Calculated properties

Al in place of Hf paired with a vacancy of O at the 180° domain wall on (100) in polar orthorhombic (Pca21) Hf0.5Zr0.5O2, with the tetragonal pattern reversed and the polar layers in register, cations ordered in planes that alternate along c, charge +1, defect at (0, 0, 0) and (0.25, -0.25, -0.25) of the non-polar parent's cell, 3-fold O site, one defect per 51 Å² of wall by r2SCAN+rVV10 (remark: the defect changes its form as the wall passes) -> shortest bond length of Al at its most favourable position at the domain wall 1.86 Å, QTAIM (Bader) net charge of Al at its lowest-energy position at the domain wall 2.59 e, shortest Al bond length in the preferred domain 1.84 Å, Bader charge of Al in its preferred domain 2.58 e
Al in place of Zr at the 180° domain wall on (100) in polar orthorhombic (Pca21) ZrO2, with the tetragonal pattern reversed and the polar layers in register, charge -1, defect at (0, 0, 0) of the non-polar parent's cell, one defect per 51 Å² of wall by r2SCAN+rVV10 -> shortest bond length of Al at its most favourable position at the domain wall 1.83 Å, QTAIM (Bader) net charge of Al at its lowest-energy position at the domain wall 2.59 e, shortest Al bond length in the preferred domain 1.90 Å, Bader charge of Al in its preferred domain 2.59 e
Al_Zn at the 180° domain wall parallel to (11-20) in hexagonal wurtzite ZnO, armchair IDB, charge state q = +1, defect coverage of 1 per 116 Å² of domain wall by r2SCAN+rVV10 -> shortest bond length of Al at its most favourable position at the domain wall 1.78 Å, QTAIM (Bader) net charge of Al at its lowest-energy position at the domain wall 2.56 e, shortest Al bond length in the preferred domain 1.79 Å, Bader charge of Al in its preferred domain 2.56 e
Al_Hf–V_O complex at the 180° (100) domain wall in orthorhombic Pca2_1 HfO2, with the tetragonal pattern reversed and the polar layers in register, charge +1, defect at (0, 0, 0) and (0.25, -0.25, 0.25) of the non-polar parent's cell, 3-fold O site, one defect per 51 Å² of wall by r2SCAN+rVV10 (remark: the defect changes its form as the wall passes) -> shortest bond length of Al at its most favourable position at the domain wall 1.80 Å, QTAIM (Bader) net charge of Al at its lowest-energy position at the domain wall 2.59 e, shortest Al bond length in the preferred domain 1.81 Å, Bader charge of Al in its preferred domain 2.59 e